harmonic transition-state theory on optB88-vdW//rev-vdW-DF2 predicts that the fragmentation of adsorbed SiI4 into adsorbed SiI3 and one iodine adatom on the Si-terminated (112) face of tetragonal MoSi2 with silicon predeposited at an areal density of 7.3 atoms/nm² (cell cross-section 1.24 nm^2) (remark: the same calculation in rev-vdW-DF2 missed its lab check on clean surfaces' barriers; the surface itself rearranges; the layer rearranges into a lower form than its reference; the search may have missed a lower arrangement of the layer) has a log10 of the site-normalized backward rate constant in s⁻¹ at unit coverages, 300 °C of -1.1.

vdW-DF2 predicts that trimethylaluminium on clean Mo(110) (coverage 0.89 per nm², reacted: split into AlC2H6 (on Mo) and CH3 (on Mo), 1 Al-C bond opened) (remark: the same calculation in r2SCAN+rVV10 missed its lab check; counts from the monomer, though the vapour can be largely dimers; other products may be lower) has a reactive chemisorption energy, gas-phase reference (negative = exothermic) of -1.13 eV.